(010) Co2 Ge3 Rh1 Sc3 surface (No. 38), 5.5 Å film
functional: HSE06
DOS within ~0.2 eV of E_F: 0.321 states/eV per atom
spin polarisation in the vicinity of the Fermi level: 6.22 %
highest spin magnetic moment among all atomic sites: 1.904 μB

Ge1 Ir1 Ta1 (No. 62)
functional: BLYP
remark: doubtful: it includes the strain energy of another functional's geometry
enthalpy of formation: -0.2 eV per atom

Au1 Sn2 Zr6 (No. 157), neutral Sn on the Zr site (SnZr) (4-fold site), 27-atom cell
functional: LDA
DOS within ~0.4 eV of E_F: 0.904 states/eV per atom

O2 Zn1 (No. 225)
functional: PBEsol
mean atomic volume: 10 Å^3/atom

(100) Ge1 Hf1 O8 Sn2 surface (No. 65), 9.9 Å film
functional: PBEsol
E_vac − E_CBM: 5.9 eV

TaCrGe, (10-10) film, about 12 Å thick (on the ordered crystal's own axes), with Nb for the outermost Ta
functional: HSE06
theoretical E_g: 0.0 eV

Rb3WO3F3 (R3), P substituting for O, 1 in 9
functional: HSE06
theoretical electronic gap between occupied and empty levels: 1.499 eV
total magnetic moment per cell: 1 μB
highest spin magnetic moment among all atomic sites: 0.481 μB

ordered Hf0.625Zr0.375N (No. 10)
functional: PBEsol
DOS within ~0.4 eV of E_F: 0.285 states/eV per atom

Cr2 O4 Ti1 (No. 70), neutral Cr on the Ti site (CrTi), 28-atom cell
functional: PBEsol
total magnetic moment per cell: 2 μB
highest spin magnetic moment among all atomic sites: 2.841 μB

Ag2 Br6 Mn1 Sn1 (No. 148)
functional: DD-r²SCANH
theoretical E_g: 3.6 eV

ordered TaSi0.5Ge0.5 (No. 25), neutral Ta on the Si site (TaSi), 32-atom cell
functional: r2SCAN
mean radial shift ⟨Δr⟩ of the defect's first neighbours (negative if inward): 0.024 Å
largest host-atom relaxation distance: 0.243 Å

(100) Cl4 Cs2 O2 Os1 surface (No. 139), 7.2 Å film
functional: HSE06
theoretical E_g: 3.4 eV